r2SCAN meta-GGA predicts that the (100) surface of RhW [#51] (d_slab = 6.6 Å) has a surface energy of 2.74 J/m2. DFT (PBEsol) predicts that GeSe8SiZn4 [#82] has a hole mass (harmonic mean over directions) of 0.958 m_e and an energy of mixing from Zn2SiSe4 and Zn2GeSe4 in the I-42d structure of 0.898 meV/atom.